Simulation summary

* amorphous In-Ga-Zn-O (In:Ga:Zn = 4:2:3), Ga atom (bonded to 5 O; 3.96 Å from the defect) at an O vacancy with one H 2.8 Å away (charge -1; as H on metal; the missing O was bonded to 3 In; the metals nearest to the vacant site are In at 1.9 Å, In at 2.0 Å, In at 2.5 Å, In at 3.1 Å and In at 3.2 Å): DFT (r2SCAN) (remark: not checked against measurements; a learned potential made the glass; metals trap two of the electrons, and in HSE06 such forms are almost never as stable as charge +1; without the cell's charged background, about 0.2 eV higher per unit of positive charge; with the core hole its sign may differ) Ga 1s XPS binding energy shift (initial-state approximation) referenced to the mean of all Ga sites in the defect-free film -0.03 eV, Ga 1s binding energy shift in the initial-state approximation, relative to the same atom without the defect -0.11 eV